Simulation summary

We ran HISS on Zr_{Hf}–H_{i} in monoclinic HfO2 (M_tot = 1 μ_B at q = 0, M_tot = 0 μ_B at q = -1, metastable state at q = 0) (remark: one charge is never the lowest (negative U); one vibration describes it poorly; such values missed their lab check) and found that its Huang–Rhys factor on the q = 0 potential energy surface, starting from the q = -1 structure is 48, its effective vibrational energy ħΩ of the charge 0 state along the 0/-1 configuration coordinate is 35 meV, its Huang–Rhys factor on the q = -1 potential energy surface, starting from the q = 0 structure is 44, its effective vibrational energy ħΩ of the charge -1 state along the 0/-1 configuration coordinate is 47 meV and its spectral width of the emission at T = 0 K (e⁻ capture, initial q = 0) is 0.64 eV.

We ran DD-r²SCAN on a vacancy of Si in α-quartz SiO2 (P3221) (net spin 1 μB at charge -3 and 0 μB at charge -4, in a metastable form at charge -4) (remark: an unsure charge correction; one vibration describes it poorly; such values missed their lab check) and found that its Huang–Rhys factor on the q = -3 potential energy surface, starting from the q = -4 structure is 61, its effective vibrational energy ħΩ of the charge -3 state along the -3/-4 configuration coordinate is 19 meV, its Huang–Rhys factor on the q = -4 potential energy surface, starting from the q = -3 structure is 52, its effective vibrational energy ħΩ of the charge -4 state along the -3/-4 configuration coordinate is 36 meV and its spectral width of the emission at T = 0 K (e⁻ capture, initial q = -3) is 0.51 eV.

We ran HISS on Ge_{N} in beta-Si3N4 (N sublattice position coordinated by 3 Si atoms, mean separation 1.74 Å, total spin magnetization 1 μB (charge state 0), 0 μB (charge state -1), metastable state of the 0 defect) (remark: one charge is never the lowest (negative U); it has rearranged away from the named sites; one vibration describes it poorly; such values missed their lab check) and found that its Huang–Rhys factor on the q = 0 potential energy surface, starting from the q = -1 structure is 65, its effective vibrational energy ħΩ of the charge 0 state along the 0/-1 configuration coordinate is 16 meV, its Huang–Rhys factor on the q = -1 potential energy surface, starting from the q = 0 structure is 65, its effective vibrational energy ħΩ of the charge -1 state along the 0/-1 configuration coordinate is 18 meV, its spectral width of the emission at T = 0 K (e⁻ capture, initial q = 0) is 0.47 eV and its emission linewidth at 0 K for hole capture by the -1 charge state is 0.45 eV.